r²SCAN+U gives rhombohedral nickel scandium fluoride (NiScF₆) [R3̄] an effective hole mass parallel to the ab plane of 5.3 m₀ and a hole mass parallel to the c-axis of 4.5 m₀.
r2SCAN gives monoclinic CrIO₆Rb [C2] a m_h* along b of 4.8 m₀ and a m_h* along a of 12 m₀.
r²SCAN+rVV10 gives monoclinic strontium gallium bromide (SrGa₂Br₈) [C2/m] a m_h* along b of 3.1 m₀, an effective mass of holes at 12° to the ab-plane normal of 4.4 m₀ and a hole effective mass at 12 degrees from the crystallographic a direction of 7.1 m₀.
r²SCAN+U+rVV10 gives monoclinic manganese palladium bromide (MnPdBr₆) [C2/m] an effective mass of holes in the [101] direction of 0.81 m₀, an effective mass of holes in the [101̄] direction of 6.5 m₀ and a m_h* along b of 40 m₀.
r2SCAN gives trigonal barium scandium plutonium oxide (BaScPuO₆) [P3̄1c] an effective hole mass parallel to the ab plane of 4.9 m₀ and a hole mass parallel to the c-axis of 2.0 m₀.
r2SCAN gives CuMg14AlO16 [P4/mmm] a hole mass parallel to the c-axis of 1.3 m₀.
r2SCAN gives La3Ge6N11 [P4bm] an effective hole mass parallel to the ab plane of 3.2 m₀ and a hole mass parallel to the c-axis of 1.7 m₀.
r2SCAN gives tetragonal potassium lithium beryllium sulfide (KLiBeS₂) [I4̄m2] an effective hole mass parallel to the ab plane of 1.1 m₀ and a hole mass parallel to the c-axis of 2.7 m₀.
r2SCAN predicts that monoclinic BeO₆PbSi₂ [C2/c] has a hole mass m_h at 12 degrees from [101̄] of 3.6 m₀, a hole mass m_h at 22 degrees from [101] of 4.5 m₀ and a m_h* along b of 6.1 m₀.
r²SCAN+rVV10 predicts that monoclinic CH₇N₉ [P2₁/c] has a hole mass parallel to the c-axis of 7.5 m₀ and a m_h* along b of 20 m₀.
r²SCAN+rVV10 gives trigonal thulium indium tin bromide (TmInSnBr₆) [P312] an effective hole mass parallel to the ab plane of 1.0 m₀ and a hole mass parallel to the c-axis of 3.1 m₀.
r2SCAN predicts that monoclinic NaC₂O₃N₂H₃ [P2₁/m] has a hole effective mass at 5° from the c axis of 1.3 m₀, a m_h* along b of 2.3 m₀ and a hole effective mass at 5° from the normal to the bc plane of 4.3 m₀.
r2SCAN predicts that trigonal cesium silver rhodium fluoride (CsAgRhF₆) [P312] has an effective hole mass parallel to the ab plane of 15 m₀.
r2SCAN predicts that Na2Mn2TiS6 [C2/m] has a m_h* along b of 1.9 m₀, a hole effective mass at 8 degrees from the crystallographic a direction of 2.2 m₀ and an effective mass of holes at 8° to the ab-plane normal of 15 m₀.
r2SCAN gives trigonal AsKO₆Te [P312] an effective hole mass parallel to the ab plane of 11 m₀ and a hole mass parallel to the c-axis of 30 m₀.
r²SCAN+rVV10 gives monoclinic La₄N₂Se₂Te [C2/m] an effective mass of holes at 28° to the ab-plane normal of 0.43 m₀, a m_h* along b of 2.7 m₀ and a hole mass m_h at 8 degrees from [101̄] of 10 m₀.